Simulation summary

| Formula | Symmetry | Theory | Result |
|---|---|---|---|
| Al2ZnPt | Cmcm, #63 | r2SCAN | colour CIELAB (L*) 78; colour CIELAB (a*) 5; colour CIELAB (b*) -1; colour CIELAB (C*) 5 |
| TaFeMn2O6 | R3, #146 | r2SCAN+U | mean electron mass 19.00 electron masses |
| Cr2NbP | Cmcm, #63 | r2SCAN | mean Bader charge (Nb) 0.88 e; mean Bader charge (Cr) 0.39 e; mean Bader charge (P) -1.66 e |
| Nb7Ba8O24 | P3m1, #156 | r2SCAN | electrons per atom (filled shells, Ba 5p) 5.9; band centre from the Fermi level (filled shells, Ba 5p) -13.54 eV; electrons per atom (filled shells, Nb 4d) 2.7; band centre from the Fermi level (filled shells, Nb 4d) -5.99 eV; electrons per atom (filled shells, O 2p) 5.0; band centre from the Fermi level (filled shells, O 2p) -5.04 eV |
| Na2Cr2TaSe6 | C2/m | r2SCAN | sizes of spin moments (with spin-orbit coupling, Cr) 3.03 μB; sizes of spin moments (with spin-orbit coupling, Ta) 0.52 μB; net spin moment (with spin-orbit coupling) 6.97 μB per formula unit |
| Cr3Mn13O32 | C2/m, #12 | r2SCAN+U | energy of formation -1.8 eV per atom |
| ZrPbCs2O4 | Pmmn, #59 | r2SCAN | mean Bader charge (Cs) 0.82 e; mean Bader charge (Pb) 1.27 e; mean Bader charge (Zr) 2.44 e; mean Bader charge (O) -1.34 e |
| CaYCuTe3 | P21/m | r2SCAN+rVV10 | field gradient Vzz (Ca) -1.31 ×10²¹ V/m²; field gradient's asymmetry (Ca) 0.52; quadrupole coupling size (Ca) 1.29 MHz; highest NQR line (Ca) 0.268 MHz; field gradient Vzz (Y) -0.76 ×10²¹ V/m²; field gradient's asymmetry (Y) 0.46 |
| ZrMnCu2S4 | I-42m, #121 | r2SCAN | distance to the next valence band of its spin 0.00 eV |
| Ba4CoRe2O12 | R-3m | r2SCAN+U shifted to the HSE06 gap | refractive index at long wavelengths 2.32; electronic permittivity 5.40; refractive index at 589 nm 2.48; birefringence at long wavelengths 0.032; birefringence at 589 nm 0.033; onset of direct absorption at 1 per μm 2.85 eV |
| NpGaCsBr6 | P312, #149 | r2SCAN+rVV10 | energy of formation -1.5 eV per atom |
| SnZnO2 | C2/m, #12 | r2SCAN | hydrostatic bulk modulus 38.0 GPa |
| ScCd2NaF8 | Cmmm, #65 | r2SCAN | hole mass (along c) 1.6 m_e; hole mass (along a) 19 m_e |
| Ni2ScTaO6 | R3 | r2SCAN+U | mean Bader charge (Ni) 1.32 e; mean Bader charge (Sc) 2.13 e; mean Bader charge (Ta) 3.02 e; mean Bader charge (O) -1.30 e |
| Tb9Sb5O5 | P4/n, #85 | r2SCAN | states at the Fermi level per eV per atom of its element (Tb 5d) 0.41; states at the Fermi level per eV per atom of its element (Sb 5s) 0.004; states at the Fermi level per eV per atom of its element (Sb 5p) 0.067; states at the Fermi level per eV per atom of its element (O 2p) 0.025 |
| PbSeO3 | P2_1/c, #14 | r2SCAN | nearest neighbours (Se–O) 1.69 Å; nearest neighbours (Pb–O) 2.38 Å |